Q: What does r2SCAN meta-GGA give for Li at the Σ5 symmetric tilt grain boundary on the (310) plane with [001] tilt axis in fcc Cu (lowest-energy site, one solute atom per 0.81 nm²)?
A: The shortest Li-Cu distance from the solute is 2.64 Å, the net Bader charge of the Li solute is 0.86 e and the Voronoi volume VV of solute Li is 14.7 Å³.